DFT results

Al3 Pd2 Sr1 [P6/mmm, hexagonal] by SevenNet-l3i5 (machine-learned potential) → formation energy from the elements -0.73 eV atom⁻¹
Ga1 Ni2 Zr2 [Cmmm, orthorhombic] by DFT-PBEsol → formation energy from the elements -0.57 eV atom⁻¹